Simulation summary

Q: What does DFT-HSE06 give for triclinic Y2Zr3O9 [P1, No. 1]?
A: The magnetic moment per atom is 0.0 μB per atom.

Q: What does DFT-r2SCAN give for triclinic Cs4Cu2PdS6 [P-1, No. 2]?
A: The magnetic moment per atom is 0.0 μB per atom.

Q: What does DFT-r2SCAN give for orthorhombic K2SiAs2 [Ibam, No. 72]?
A: The magnetic moment per atom is 0.0 μB per atom.

Task: estimate the DFT-r2SCAN result for Co3Cu2Be2Al2 [I4/mmm] (remark: the magnetic order is undecided).
Answer: magnetic moment per atom 0.0 μB per atom

Q: What does r2SCAN+rVV10 give for tetragonal K2TiOF4 [P4mm, No. 99]?
A: The magnetic moment per atom is 0.0 μB per atom.

Q: What does DFT-r2SCAN give for triclinic (H3O)LiSO4 [P1, No. 1]?
A: The magnetic moment per atom is 0.0 μB per atom.

Task: estimate the DFT-PBE result for tetragonal LiGa3 [I4/mmm, No. 139].
Answer: magnetic moment per atom 0.0 μB per atom

Task: estimate the DFT-r2SCAN result for tetragonal (NF4)(HF2) [I-4m2, No. 119].
Answer: magnetic moment per atom 0.0 μB per atom

Task: estimate the r2SCAN+rVV10 result for tetragonal YAc3Nb4O16 [P-4, No. 81].
Answer: magnetic moment per atom 0.0 μB per atom

Q: What does DFT-r2SCAN give for rhombohedral Sr3SnS4 [R3m, No. 160]?
A: The magnetic moment per atom is 0.0 μB per atom.

Q: What does DFT-r2SCAN give for orthorhombic WNiPt [Imm2, No. 44]?
A: The magnetic moment per atom is 0.0 μB per atom.

Task: estimate the DFT-r2SCAN result for orthorhombic CaYPtSi3 [Imm2, No. 44].
Answer: magnetic moment per atom 0.0 μB per atom

Task: estimate the r2SCAN+rVV10 result for monoclinic CoPS4 [C2/m, No. 12].
Answer: magnetic moment per atom 0.0 μB per atom

Q: What does DFT-r2SCAN give for cubic Rh2MnIn [Fm-3m, No. 225]?
A: The magnetic moment per atom is 0.0 μB per atom.

Task: estimate the r2SCAN+rVV10 result for LiCuZrS3 [Cm].
Answer: magnetic moment per atom 0.0 μB per atom

Q: What does DFT-r2SCAN give for rhombohedral Mg2BiBr [R-3m, No. 166]?
A: The magnetic moment per atom is 0.0 μB per atom.

Task: estimate the r2SCAN+rVV10 result for tetragonal Rb3Ta2NCl10 [I4/mmm, No. 139].
Answer: magnetic moment per atom 0.0 μB per atom

Q: What does DFT-r2SCAN give for cubic CaThTcH6 [F-43m, No. 216] (remark: the magnetic order is undecided)?
A: The magnetic moment per atom is 0.0 μB per atom.

Q: What does r2SCAN+rVV10 give for Ge2Se3 [P21]?
A: The magnetic moment per atom is 0.0 μB per atom.

Q: What does DFT-r2SCAN give for tetragonal BaPbBr2F2 [P4mm, No. 99]?
A: The magnetic moment per atom is 0.0 μB per atom.

Q: What does r2SCAN+rVV10 give for orthorhombic KNa2PS4 [Pmn2_1, No. 31]?
A: The magnetic moment per atom is 0.0 μB per atom.

Task: estimate the DFT-r2SCAN result for rhombohedral Ca2Cu12Al5 [R-3m, No. 166].
Answer: magnetic moment per atom 0.0 μB per atom

Task: estimate the r2SCAN+rVV10 result for Sr2Au3Ga8 [I4/mmm].
Answer: magnetic moment per atom 0.0 μB per atom

Q: What does DFT-r2SCAN give for monoclinic NaCaNi2O4 [P2/m, No. 10] (remark: the magnetic order is undecided)?
A: The magnetic moment per atom is 0.4 μB per atom.

Q: What does r2SCAN+rVV10 give for In5P3S2Br2 [Imm2]?
A: The magnetic moment per atom is 0.0 μB per atom.

Task: estimate the DFT-r2SCAN result for trigonal Li2Tm3PS4 [P3m1, No. 156] (remark: 4f moments left out).
Answer: magnetic moment per atom 0.0 μB per atom

Q: What does DFT-r2SCAN give for monoclinic MgP2O6 [C2/c, No. 15]?
A: The magnetic moment per atom is 0.0 μB per atom.

Task: estimate the DFT-r2SCAN result for hexagonal Ti2MoGeC2 [P6_3/mmc, No. 194].
Answer: magnetic moment per atom 0.0 μB per atom

Task: estimate the DFT-PBE result for PdPtBi [I4/mmm].
Answer: magnetic moment per atom 0.0 μB per atom

Task: estimate the DFT-r2SCAN result for Ba[BO(OH)2]2 [C2/m].
Answer: magnetic moment per atom 0.0 μB per atom

Q: What does r2SCAN+rVV10 give for Ca2ThSb2I2 [R-3m]?
A: The magnetic moment per atom is 0.0 μB per atom.

Q: What does DFT-r2SCAN give for La4MgO6Te [P4/mmm]?
A: The magnetic moment per atom is 0.0 μB per atom.